InCrBr$_{6}$ (C2, No. 5); r2SCAN+U+rVV10; electron mass within layers 13 m_e; electron density of states mass 11 m_e; effective density of conduction states at 300 K 9.1e+20 per cm³; distance to the next conduction band of its spin 0.01 eV; hole mass 2.6 m_e; hole mass within layers 3.4 m_e
BaTi12Se16 (P-1); r²SCAN; volume 21.2 Å³ per atom
CuCoCl$_{3}$ (C2/m, No. 12); HSE06; sizes of the largest moments within atomic spheres (Co) 2.56 μB
Ca$_{6}$PtP$_{2}$ (P$\bar{6}$2m, No. 189); r2SCAN+rVV10; interband ε2 (0.5 eV) 1.8; interband ε2 (0.75 eV) 2.3; interband ε2 (1 eV) 6.6; interband ε2 (1.25 eV) 11; interband ε2 (1.5 eV) 13; interband ε2 (2 eV) 9.2
CaAuIn6 (P4/mmm); r²SCAN; resistivity times mean free path along worst axis 23.4 ×10⁻¹⁶ Ω m²
SrAcOsO$_{6}$ (P$\bar{3}$1c, No. 163); r²SCAN; mean spins with what they induce (Os) 0.98 μB
KLu(SeO4)2 (R-3); r²SCAN; formation energy -1.67 eV per atom
K2IrCl6 (Fm-3m, cubic); r2SCAN+rVV10; magnetic moment 0.11 μB per atom